Computed values

C$_{4}$H$_{10}$N$_{8}$O$_{8}$ (P2$_{1}$/c, No. 14)
functional: r2SCAN+rVV10 shifted to the HSE06 gap
threshold energy for direct absorption of 1 per micrometer: 4.76 eV
theoretical blueshift of the absorption onset from the bandgap: 0.02 eV
threshold energy for direct absorption of 10 per micrometer: 4.90 eV
α$_{dir}$(589 nm): 0.00 per μm
theoretical maximum power conversion efficiency of a 0.5 μm thick solar cell from direct absorption: 0.0 %

C$_{10}$H$_{24}$Mn$_{2}$O$_{14}$ (P$\bar{1}$, No. 2)
functional: r2SCAN+rVV10
n(Mn 3d) per atom summed over filled states: 5.2
VBM-referenced center of mass of the occupied Mn 3d partial DOS: -1.56 eV
n(H 1s) per atom summed over filled states: 0.5
VBM-referenced center of mass of the occupied H 1s partial DOS: -6.95 eV
n(C 2p) per atom summed over filled states: 2.5
VBM-referenced center of mass of the occupied C 2p partial DOS: -6.21 eV